compound, case, functional, remark, energy change on dissociation at 0 K [eV]
the gas-phase dissociation Sn(OMe)⁻ → Sn⁻ + OCH3, -, ωB97M-V//ωB97X-D3(BJ), not checked against measurements, 2.86
gas-phase dissociation SbMe2(SMe)⁺ → SbMe2 + SMe⁺, -, ωB97M-V//ωB97X-D3(BJ), not checked against measurements, 3.81
gas-phase dissociation GeH3(NEtMe)⁺ → GeH3⁺ + NEtMe, -, ωB97M-V//ωB97X-D3(BJ), not checked against measurements, 3.23
Cl atom loss from the rearranged gas-phase CHClBrI⁺ ion to give CHBrI⁺, -, ωB97M-V//ωB97X-D3(BJ), not checked against measurements, 1.55
gas-phase dissociation Al(vinyl)Cl⁺ → Al(vinyl) + Cl⁺, -, ωB97M-V//ωB97X-D3(BJ), not checked against measurements, 9.59
BiOF⁻(g) → BiF⁻(g) + O(g), -, ωB97M-V//ωB97X-D3(BJ), not checked against measurements, 3.85
Cl atom loss from the rearranged gas-phase CuHCl⁺ ion to give CuH⁺, -, ωB97M-V//ωB97X-D3(BJ), not checked against measurements, 4.60
gas-phase dissociation MoO(OMe)2⁺ → MoO(OMe) + OCH3⁺ (rearranged), -, ωB97M-V//ωB97X-D3(BJ), not checked against measurements, 3.74
gas-phase fragmentation of MoO(NH₂)⁺ to O⁺ and neutral Mo(NH₂), -, ωB97M-V//ωB97X-D3(BJ), not checked against measurements; a structure keeps a stray imaginary mode, 12.67
gas-phase dissociation of the weakly bound complex AlH₃(AsH₃)⁻ into AlH₂(AsH₃) and H⁻, -, ωB97M-V//ωB97X-D3(BJ), not checked against measurements, 3.53
the gas-phase dissociation tBuCOOH⁺ → (CH3)3CCO2 + H⁺, parent molecule: pivalic acid, ωB97M-V//ωB97X-D3(BJ), not checked against measurements, 8.27
the gas-phase dissociation Co(SiH3)(CO)3⁺ → Co(SiH3)(CO)2 + CO⁺, -, ωB97M-V//ωB97X-D3(BJ), not checked against measurements; the double hybrid and the other functionals disagree; a ground state's spin is unsure, 8.23
gas-phase dissociation NbMe4⁻ → NbMe3 + CH3⁻, -, ωB97M-V//ωB97X-D3(BJ), not checked against measurements, 3.60
gas-phase dissociation AlMe(tBu)⁻ → Al(tBu) + CH3⁻, -, ωB97M-V//ωB97X-D3(BJ), not checked against measurements, 2.84
dissociation of GeClBr⁻ into GeBr and Cl⁻ in the gas phase, -, ωB97M-V//ωB97X-D3(BJ), not checked against measurements, 1.96
gas-phase dissociation Ta(NEt2)⁺ (rearranged) → Ta + NEt2⁺ (rearranged), -, ωB97M-V//ωB97X-D3(BJ), not checked against measurements; a ground state's spin is unsure; an atom's spin-orbit lowering may be too small, 2.00